Calculated properties

Crystal	Symmetry	System	Theory	Result
Pr2Ru2Al2C	C2/m	-	PET-OMat-S (machine-learned potential)	lowest zone-centre optic mode frequency (negative when imaginary) 96.75 1/cm
LaFe2Zn2C	P4/mmm	lattice parameters set to LaRu2Zn2C values	mBEEF	D(E) averaged from about 0.2 eV below to about 0.2 eV above E_F 0.653 states/eV per atom; spin polarization near E_F -26.01 %; largest single-site spin moment (m_max) 2.589 Bohr magnetons
Sr4Bi2Se	I4/mmm	-	hybrid DFT (HSE06)	volume per atom 40 Å³ per atom
Zn3Se2Te	I-4m2	+3% uniaxial strain along [100]	WC+SOC	theoretical band gap 0.6 eV
Sr2Pd4As3Bi	P-4m2	-	DFT (r2SCAN)	crystal density 8.063 g cm⁻³; average nearest-neighbor distance ⟨d_NN⟩ 2.714 Å; a-axis lattice constant 4.491 Å; lattice parameter c 10.56 Å; mean distance between the bismuth site and the 4 closest atoms 2.724 Å
PtBr2	Pa-3	-	hybrid DFT (HSE06)	D(E) averaged from about 0.4 eV below to about 0.4 eV above E_F 0.417 states/eV per atom
Ta2VMo5	I4/mmm	-	DFT (PBEsol)	incompressibility 254 GPa
Mn3Fe2Pd2	R3m	on the lattice of Mn3Fe2Co2	hybrid DFT (HSE06)	theoretical band gap 0.0 eV